1. CsZnGaF6 (P312), lattice fixed to that of CsZnAlF6: HSE06 theoretical smallest direct gap 7.540 eV
2. ordered Sn0.1Ge0.3Si0.6 (Imm2), (100) in-plane biaxial strain of +1.5%: r2SCAN lowest optical phonon at the zone centre (negative if imaginary) 60.49 cm⁻¹
3. Ga2AlBAs4 (R3m): r2SCAN lattice constant a 3.865 Å, lattice constant c 38.11 Å, density 4.819 g/cm³, mean distance to the nearest neighbour 2.308 Å
4. CaLa2O4 (Fd-3m): PBEsol elastic constant C44 40.25 GPa, Poisson's ratio (Hill average) 0.333, longitudinal speed of sound in a polycrystal 5.394 km/s, transverse speed of sound in a polycrystal 2.696 km/s, elastic Debye temperature 342.3 K
5. BaCd2S3 (Immm), lattice fixed to that of BaSr2S3: r2SCAN mean distance to the nearest neighbour 2.856 Å, mean distance from the Cd site to its 6 nearest neighbours 3.015 Å
6. Lu3SeP2 (Immm): WC lowest optical phonon at the zone centre (negative if imaginary) 79.43 cm⁻¹
7. AlBN2 (Pm), (100) in-plane biaxial strain of +3.6%: HSE06 theoretical smallest direct gap 4.384 eV
8. cubic antiperovskite Sr3SnO, (001) in-plane biaxial strain of -2.4%: HSEsol energy relative to the unstrained cell 12.53 meV/atom, mean in-plane stress, positive in tension -2.965 GPa